Computed values

Task: estimate the HSEsol result for a (110) film of La3CuO6 (about 10 Å thick (on the ordered crystal's own axes)).
Answer: ionization potential 6.2 eV

Q: What does LDA give for a sheet of ZrMoSe4?
A: The ionization potential is 6.2 eV.

Task: estimate the HISS result for a sheet of In3GaSe3S [Pmc21] (1 layer) (remark: doubtful).
Answer: ionization potential 6.8 eV

Task: estimate the r2SCAN result for YAlCO(11-20) surface [R-3m, no. 166] (3.4 Å thick film).
Answer: ionization potential 3.4 eV

Task: estimate the rMS-RPBEl result for a sheet of GeRhTe3 [R-3] (3 layers).
Answer: ionization potential 4.7 eV

Task: estimate the LDA result for MgCdSSe(010) surface [Cm, no. 8] (6.3 Å thick film).
Answer: ionization potential 6.1 eV

Q: What does HISS+SOC give for Ag2SnS2Se(100) surface [Cmc2_1, no. 36] (6.1 Å thick film)?
A: The ionization potential is 6.8 eV.

Q: What does LDA give for SrS3(010) surface [Aea2, no. 41] (12.1 Å thick film)?
A: The ionization potential is 5.0 eV.

Task: estimate the HSE06 result for InSbSe3(100) surface [Pnma, no. 62] (10.1 Å thick film).
Answer: ionization potential 6.0 eV

Task: estimate the r2SCAN result for Li2AgAsS4(100) surface [I-42m, no. 121] (13.9 Å thick film).
Answer: ionization potential 6.0 eV

Q: What does PBEsol give for RbKCd2As2(11-20) surface [P-3m1, no. 164] (9.0 Å thick film)?
A: The ionization potential is 3.8 eV.

Task: estimate the PBEsol result for SrB2C2(101) surface [I4/mcm, no. 140] (8.9 Å thick film).
Answer: ionization potential 3.6 eV